Simulation summary

1. OZn [Pnma, orthorhombic], (100) surface, 14.2 Å slab: r²SCAN+D3(BJ)-ATM surface energy γ 1.05 J/m^2
2. AlCuFe [P4/nmm, tetragonal], (100) surface, 4.4 Å slab: PET-OMat-S (machine-learned potential) surface energy γ 1.98 J/m^2
3. Sr2Bi2O2S3 [C2/m], (010) surface, 7.9 Å film: MACE-MPA-0 (machine-learned potential) surface energy γ 0.48 J/m^2
4. Br$_{6}$CaCsIn [P312, trigonal], (11$\bar{2}$0) surface, 7.2 Å slab: PET-OMat-S (machine-learned potential) surface energy γ 0.09 J/m^2